{"formula": "ThRh2Si2", "sg": "I4/mmm", "case": "(112) surface", "xc": "r2SCAN", "γ_surf [J m⁻²]": 1.8}